Simulation summary

NaMgF3 (sodium magnesium fluoride) (R3c, No. 161) by HSE06 => theoretical Eg (direct) 9.16 eV
Ba3Ti3O6(BO3)2 (P31m, No. 157) by HSE06 => theoretical Eg (direct) 4.58 eV, theoretical band gap including spin-orbit coupling 4.14 eV
CaSb2O4 (C2/m, No. 12) by HSE06 => theoretical Eg (direct) 4.02 eV
YCd4O(BO3)3 (Cm, No. 8) by HSE06 => theoretical Eg (direct) 3.90 eV
Mg2NbN3 (P-1, No. 2) by HSE06 => theoretical Eg (direct) 2.33 eV
Cs2O2 (cesium peroxide) (Cmce, No. 64) by r2SCAN => theoretical Eg (direct) 2.28 eV
IrBO3 (R-3c, No. 167) by HSE06 => theoretical Eg (direct) 3.56 eV
LiBaP (P-6m2, No. 187) by HSE06 => theoretical Eg (direct) 1.37 eV
ScTi2S4Cl3 (P-3, No. 147) by HSE06 => theoretical Eg (direct) 0.67 eV
zircon-type lutetium phosphate by HSE06 => theoretical Eg (direct) 8.03 eV [measured: band gap 8.27 eV (approximate value)]
ZnSiAs2 (Pna21) by HSE06 => theoretical Eg (direct) 1.87 eV, D_calc 4.65 g/cm3, energy above the convex hull of competing phases 7 meV atom⁻¹ [measured: ZnSiAs2 (I-42d): smallest direct gap 2.12 eV (300 K, reflectance spectra); ZnSiAs2 (chalcopyrite, I-42d): density 4.7 g/cm³]
CaBe2As2 (P-3m1, No. 164) by r²SCAN+rVV10 => theoretical Eg (direct) 1.72 eV
Na2PtSe2 (Cmc21, No. 36) by HSE06 => theoretical Eg (direct) 2.40 eV
TlLaO2 (Fd-3m, No. 227) by r2SCAN => theoretical Eg (direct) 2.55 eV
KGaCl4 (potassium tetrachlorogallate) (Pnna, No. 52) by HSE06 => theoretical Eg (direct) 5.94 eV
NaAgAs2S4 (P1) by HSE06 => theoretical Eg (direct) 1.95 eV
Li4(CN2)F2 (Pmna, No. 53) by HSE06 => theoretical Eg (direct) 6.61 eV, D_calc 1.86 g/cm3, energy above the convex hull of competing phases 46 meV atom⁻¹
Pd2OCl2 (palladium(II) oxychloride) (I41/amd, No. 141) by HSE06 => theoretical Eg (direct) 2.76 eV
K2WO4 (potassium tungstate) (C2/m, No. 12) by HSE06 => theoretical Eg (direct) 6.50 eV, theoretical band gap including spin-orbit coupling 6.28 eV
TaSCl2 (C2/m) by HSE06 => theoretical Eg (direct) 0.53 eV
NaLiS (P4/nmm) by HSE06 => theoretical Eg (direct) 4.28 eV
ZnGa2SiP4 (Pmc21, No. 26) by r²SCAN+rVV10 => theoretical Eg (direct) 1.73 eV
cubic Na3SbSe4 (I-43m) by HSE06 => theoretical Eg (direct) 1.99 eV
LiAl3CO3 (Cmc21, No. 36) by HSE06 => theoretical Eg (direct) 4.58 eV